First-principles data

BeBC in P3̄m1 / GGA-PBE / bulk elastic modulus: 236 GPa
MnPt₃Zn₂ in P4/mmm / GGA-PBE / formation energy from the elements: -0.53 eV per atom
LaFe2P4 in I4/mmm / r²SCAN / mean atomic volume: 16.4 Å3/atom
Ce2UO5 in R-3m / r²SCAN+U (remark: the magnetic order is undecided) / site magnetic moment (max.): 1.72 Bohr magnetons / Js: 0.39 T / energy gain of the FM state over the most stable alternative spin configuration: 0.0 meV per magnetic atom
Li3FeN2 in Pm / r²SCAN / density ρ: 3.19 g/cc / cohesive energy Ec: 3.66 eV per atom
potassium gallium disulfide (KGaS₂) in C2, NM calculation / GGA-PBE / density ρ: 2.68 g/cc / cohesive energy Ec: 3.38 eV per atom
LaGdNi₂ in Amm2 / r²SCAN / site magnetic moment (max.): 7.12 Bohr magnetons / Js: 1.01 T / modulus of the electron spin polarization P(EF): 5 % / energy gain of the FM state over the most stable alternative spin configuration: 3 meV per magnetic atom
MoIr₆Sn in P6̄m2 / GGA-PBE / rigidity modulus: 130 GPa / elastic modulus: 340 GPa
LiNiSbO₄ in Imma / r²SCAN+U / net spin moment: 0.00 μ_B/atom
LuBiTe₃ in R3m / HSE / calculated minimum direct band gap: 1.46 eV
CsKV₂S₄ in I4̄ / GGA-PBE / net spin moment: 0.50 μ_B/atom
Tl₂SeBr₆ in I4/m / r²SCAN+rVV10 / density ρ: 5.89 g/cc / signed distance to the hull of all other phases (positive above): -36 meV per atom / cohesive energy Ec: 2.37 eV per atom
Ta₂Nb₃C₃Te₄ in P3m1 / GGA-PBE / mean atomic volume: 20.1 Å3/atom
Mn₆BeZnC₂ in Fm3̄m / r²SCAN / net spin moment: 1.94 μ_B/atom
Ni₂SiP₂ in P4₂/nmc / GGA-PBE / density ρ: 4.65 g/cc / signed distance to the hull of all other phases (positive above): 175 meV per atom / cohesive energy Ec: 4.48 eV per atom / total density of states (TDOS) at EF: 0.47 per eV per atom
Nb2Co2GeSi in R3m / r²SCAN / formation energy from the elements: -0.57 eV per atom